Task: estimate the r2SCAN+U+rVV10 result for CrInPbCl6 [P312].
Answer: Pb-site Vzz 10.8 ×10²¹ V/m², lead electric field gradient (EFG) asymmetry parameter 0.01, In-site Vzz -0.49 ×10²¹ V/m², indium electric field gradient (EFG) asymmetry parameter 0.01, In quadrupolar coupling magnitude 9.15 MHz and highest In NQR frequency 1.52 MHz

Q: What does r²SCAN give for Pt5Pd6Zr [Immm]?
A: The volume-normalised absorption cross-section of a small spherical particle in water over 400–700 nm is 14 μm²/μm³ and the volume-normalised absorption cross-section of a small spherical particle in water over 700–1350 nm is 3.1 μm²/μm³.

Task: estimate the r²SCAN result for PtPd6W [Amm2].
Answer: average W Bader charge 1.19 e, average Pd Bader charge -0.12 e and average Pt Bader charge -0.46 e

Task: estimate the r2SCAN+rVV10 result for Zr4BaTe8 [R-3m].
Answer: Ba 5d partial density of states at the Fermi level per eV per Ba atom 0.13, Zr 4d partial density of states at the Fermi level per eV per Zr atom 0.93, Te 5s partial density of states at the Fermi level per eV per Te atom 0.004 and Te 5p partial density of states at the Fermi level per eV per Te atom 0.099